1. Mg2Au2Zn (space group Immm): r²SCAN minimum Au–Zn interatomic distance 2.57 angstrom, minimum Mg–Au interatomic distance 2.81 angstrom
2. monoclinic RhMgYSi2 (space group C2/m): r²SCAN minimum Rh–Si interatomic distance 2.40 angstrom, nearest-neighbour spacing d(Si–Si) 2.40 angstrom, minimum Mg–Si interatomic distance 2.79 angstrom, minimum Y–Si interatomic distance 2.86 angstrom
3. SrAuIn3 (space group I4mm): r²SCAN minimum Au–In interatomic distance 2.69 angstrom, minimum Sr–Au interatomic distance 3.51 angstrom
4. monoclinic Sr2Ba2Sb3 (space group C2/m): r2SCAN+rVV10 nearest-neighbour spacing d(Sb–Sb) 2.87 angstrom, minimum Sr–Sb interatomic distance 3.23 angstrom, minimum Ba–Sb interatomic distance 3.49 angstrom
5. rhombohedral Sn2EuP2 (space group R-3m): r2SCAN+rVV10 minimum Sn–P interatomic distance 2.70 angstrom, minimum Eu–P interatomic distance 2.98 angstrom
6. SrCa2Rh (space group Pnma): r²SCAN minimum Ca–Rh interatomic distance 2.91 angstrom, minimum Sr–Rh interatomic distance 2.98 angstrom
7. tetragonal Rh4YSr2Sb3 (space group P-4m2): r²SCAN minimum Rh–Sb interatomic distance 2.59 angstrom, minimum Y–Rh interatomic distance 2.76 angstrom, minimum Sr–Sb interatomic distance 3.38 angstrom
8. monoclinic neodymium tantalate (space group P2/c): r²SCAN minimum Ta–O interatomic distance 1.87 angstrom, minimum Nd–O interatomic distance 2.39 angstrom
9. orthorhombic NiHo2Ge6 (space group Amm2): r²SCAN minimum Ni–Ge interatomic distance 2.28 angstrom, nearest-neighbour spacing d(Ge–Ge) 2.47 angstrom, minimum Ho–Ge interatomic distance 2.96 angstrom
10. monoclinic CeRbCl5 (space group C2/c): r2SCAN+rVV10 minimum Ce–Cl interatomic distance 2.55 angstrom, minimum Rb–Cl interatomic distance 3.27 angstrom
11. cubic CdRhDy4 (space group F-43m): r²SCAN minimum Dy–Rh interatomic distance 2.79 angstrom, nearest-neighbour spacing d(Cd–Cd) 3.07 angstrom, minimum Dy–Cd interatomic distance 3.25 angstrom
12. tetragonal Ga2Pd4Y (space group P4_2/mnm): r²SCAN minimum Pd–Ga interatomic distance 2.49 angstrom, minimum Y–Ga interatomic distance 3.06 angstrom
13. Ra2SbCl (space group R-3m): r2SCAN+rVV10 minimum Ra–Cl interatomic distance 3.49 angstrom, minimum Ra–Sb interatomic distance 3.51 angstrom
14. V6Mo5Ge (space group Immm): r²SCAN minimum V–Mo interatomic distance 2.60 angstrom, minimum V–Ge interatomic distance 2.67 angstrom
15. CuPdS6 (space group P-1): r2SCAN+rVV10 nearest-neighbour spacing d(S–S) 1.97 angstrom, minimum Cu–S interatomic distance 2.31 angstrom, minimum Pd–S interatomic distance 2.33 angstrom
16. orthorhombic Pt5SrGe3 (space group Cmcm): r²SCAN minimum Pt–Ge interatomic distance 2.36 angstrom, minimum Sr–Ge interatomic distance 3.40 angstrom